Computed values

RS-DDH predicts that CsKMoOF₅ [Imm2] has a magnetic moment per atom of 0.1 μ_B/atom.
HSE predicts that Ba₂CuF₆ [Cmce] has a magnetic moment per atom of 0.1 μ_B/atom.
GGA-PBEsol predicts that a (001)-oriented slab of CoCr₂Te₄ (approximately 12 Å thick, indexed in the ordered unit cell, with S on the outermost Te sites) has a magnetic moment per atom of 1.0 μ_B/atom.
r²SCAN gives the AgNi₂GaF₈ (1 0 0) surface [Cmmm] (10.0 Å slab) a magnetic moment per atom of 0.3 μ_B/atom.